Calculated properties

Crystal; Symmetry; Method; Highest zone-centre vibration of the computed cell [cm⁻¹]
In3W; Fm-3m; PET-MAD-S 1.6 (machine-learned potential); 128.1
CuPt-ordered InAlP2; R3m; GFN1-xTB (tight binding); 372.7